Calculated properties

compound & space group & case & theory & remark & result \\
\hline
BaZrAsPO8 & Cm & (001) biaxial strain, ε = -1.6% & DFT-PBEsol & - & E_strain 2.843 meV/atom; mean biaxial stress (tension positive) -1.864 GPa \\
InAlO3 & R3m & under uniaxial strain of +1.5% in the [11-20] direction & DFT-r2SCAN & - & E_strain 1.552 meV/atom; axial stress under uniaxial loading (tensile positive) 3.156 GPa \\
InGa5Sb6 & P3m1 & (10-10) biaxial strain, ε = -2% & DFT-PBEsol & - & E_strain 7.801 meV/atom; mean biaxial stress (tension positive) -2.091 GPa \\
Ni5Al & Cmmm & under uniaxial strain of -4.5% in the [001] direction & DFT-HSE06 & doubtful & E_strain 8.703 meV/atom; axial stress under uniaxial loading (tensile positive) -2.791 GPa \\
carbon & R-3m & +3.6% [0001] uniaxial strain, lateral dimensions fixed & vdW-DF-C09 & - & E_strain 1.950 meV/atom; axial stress under uniaxial loading (tensile positive) 1.774 GPa \\
Cd2Hg3Te5 & R3m & (0001) biaxial strain, ε = -1% & DFT-PBEsol & - & E_strain 1.616 meV/atom; mean biaxial stress (tension positive) -0.759 GPa \\
AlB2P2As & I-4m2 & +3% biaxial strain in the (100) plane, other dimensions held & DFT-PBEsol & - & E_strain 25.49 meV/atom; mean biaxial stress (tension positive) 8.578 GPa \\
RbHgScF6 & P312 & under uniaxial strain of -1.2% in the [11-20] direction & vdW-DF-C09 & - & E_strain 0.190 meV/atom; axial stress under uniaxial loading (tensile positive) -0.292 GPa \\